Q: What does optB88-vdW give for hexagonal CsZnP (space group No. 187)?
A: The average volume per atom is 28.2 A^3/atom.

Task: estimate the SevenNet-0 (machine-learned potential) result for monoclinic Cu2HgPbSeTe3 (space group No. 8).
Answer: average volume per atom 31.3 A^3/atom

Task: estimate the LAK result for hexagonal SrGa2 (space group No. 191) (+4.5% strain applied along the [1-100] axis).
Answer: average volume per atom 27.5 A^3/atom

Task: estimate the r²SCAN result for trigonal CsNaCd2Sb2 (space group No. 164) (-3% strain applied along the [1-100] axis).
Answer: average volume per atom 32.6 A^3/atom